| Crystal | Space group | Functional | Result |
|---|---|---|---|
| LiBa2Al(CN2)4 | P212121 | DFT-r2SCAN | K0 46 GPa |
| CsMn2Br6 | C2/m | r2SCAN+U+rVV10 | Mn–Br nearest-neighbor distance 2.56 angstrom; Cs–Br nearest-neighbor distance 3.55 angstrom |